DFT results

crystal; space group; case; functional; remark; result
NiCu₃; C2/m; ε_biax = +2.25% in the (001) plane, all other strains zero; MACE-MPA-0 (machine-learned potential); -; "strain energy E_s 11.15 meV per atom; ⟨σ_∥⟩ (tension positive) 6.469 GPa"
TiSiO₄ (titanium orthosilicate); F-43m; -; LDA+U; -; cell volume per atom 20.6 A^3/atom
CuAlCr₄S₈; F-43m; -; DFT (PBE); without LO-TO splitting; highest phonon wavenumber at q = 0 (without LO–TO splitting) 398 cm⁻¹
MnSiS₃; -; isolated sheet; DFT (PBE); doubtful; work function φ 4.55 eV